Calculated properties

* wurtzite-stannite MgCu2SiSe4, pair: Cu Mg: PET-MAD, in a cluster expansion on structures that the potential relaxed and DFT didn't order–disorder temperature TOD from a cluster expansion (CE) of ML-potential energies 810 K, complete disordering temperature (MLIP-based cluster expansion) 2410 K, proportion of antisites at 1000 K predicted by a cluster expansion of machine learning interatomic potential energies 40.3 %, energy of ordering from the cluster expansion of a machine-learned force field 19 meV atom⁻¹
* chalcopyrite BeGeAs2, pair: Be Ge: PET-MAD, in a cluster expansion on structures that the potential relaxed and DFT didn't order–disorder temperature TOD from a cluster expansion (CE) of ML-potential energies 1310 K, complete disordering temperature (MLIP-based cluster expansion) 1330 K, proportion of antisites at 1000 K predicted by a cluster expansion of machine learning interatomic potential energies 0.2 %, energy of ordering from the cluster expansion of a machine-learned force field 77 meV atom⁻¹
* defect chalcopyrite CdGa2Te4 (space group I-4), pair: Cd Ga: PET-MAD, in a cluster expansion on structures that the potential relaxed and DFT didn't order–disorder temperature TOD from a cluster expansion (CE) of ML-potential energies 800 K, complete disordering temperature (MLIP-based cluster expansion) 870 K, proportion of antisites at 1000 K predicted by a cluster expansion of machine learning interatomic potential energies 65.8 %, energy of ordering from the cluster expansion of a machine-learned force field 24 meV atom⁻¹
* BaPd3Cu2 (space group P6/mmm), pair: Cu Pd: PET-MAD, in a cluster expansion on structures that the potential relaxed and DFT didn't order–disorder temperature TOD from a cluster expansion (CE) of ML-potential energies 1030 K, proportion of antisites at 1000 K predicted by a cluster expansion of machine learning interatomic potential energies 22.9 %, energy of ordering from the cluster expansion of a machine-learned force field 57 meV atom⁻¹
* Ni12Fe3Nb (space group P4/mmm, tetragonal), pair: Fe Nb: PET-OMATPES, in a cluster expansion on structures that the potential relaxed and DFT didn't order–disorder temperature TOD from a cluster expansion (CE) of ML-potential energies 540 K, complete disordering temperature (MLIP-based cluster expansion) 590 K, proportion of antisites at 1000 K predicted by a cluster expansion of machine learning interatomic potential energies 75 %, energy of ordering from the cluster expansion of a machine-learned force field 10 meV atom⁻¹
* InLa4Te3 (space group I4/mmm, tetragonal), pair: In Te: PET-MAD, in a cluster expansion on structures that the potential relaxed and DFT didn't order–disorder temperature TOD from a cluster expansion (CE) of ML-potential energies 490 K, complete disordering temperature (MLIP-based cluster expansion) 550 K, proportion of antisites at 1000 K predicted by a cluster expansion of machine learning interatomic potential energies 75 %, energy of ordering from the cluster expansion of a machine-learned force field 26 meV atom⁻¹